compound, symmetry, system, measured, method, remark, calculated widest gap near the Fermi level [eV], calculated gap between filled and empty levels [eV]
ordered Mg0.2Zn0.8O, Cm, "neutral Va_Zn defect (site 3 of 4), 30-atom supercell", "Mg0.2Zn0.8O (alloy, wurtzite, P63mc): optical gap = 3.75 eV (film, 300 K, nominal composition, Mg fraction 0.1725 by EDX, Tauc plot of absorption)", LDA, "doubtful: the moment doesn't fit the electron count, so bands are partly filled on this k-mesh", 1.349, 0.000
CsAlO2, Fd-3m, -, -, HSE06@PBE, -, 6.455, 6.455
ordered Ge1.5Si1.5N4, Pm, "Sb_Si defect (site 2 of 3), sublattice concentration 1/6", -, LDA, -, 1.417, 0.000
InCu7O4, C2/m, "neutral O vacancy (3-fold site), 24-atom cell", -, HSE, doubtful, 0.945, 0.945